DFT results

With PBE, we obtain for intermetallic Co2CuAu3In6 (P2/m) a mean distance from Co to its 10 nearest neighbours of 2.798 Å and a mean distance from Cu to its 10 nearest neighbours of 2.801 Å.